First-principles data

Within r2SCAN, Ni3AgN (Pm-3m) is found to have a bulk elastic modulus of 207 GPa.

Within r²SCAN+rVV10, 2H-AgCoO2 (P63/mmc) is found to have a bulk elastic modulus of 195 GPa.

Within r2SCAN, cubic TaMo$_{7}$ (No. 229) is found to have a bulk elastic modulus of 264 GPa.

Within r²SCAN+U, monoclinic MnPd$_{3}$O$_{6}$ (No. 10) is found to have a bulk elastic modulus of 196 GPa.

Ta3Te2 (I4/mmm) was studied in r2SCAN, where its bulk elastic modulus equals 53 GPa.

Within r2SCAN, Zr3RuO (Pnma) is found to have a bulk elastic modulus of 167 GPa.

KCuZrSe3 (Cmcm) was studied in r2SCAN, where its bulk elastic modulus equals 37 GPa.

cubic ordered In$_{0.25}$Al$_{0.75}$Sb (No. 215) was studied in r²SCAN+rVV10, where its bulk elastic modulus equals 54 GPa.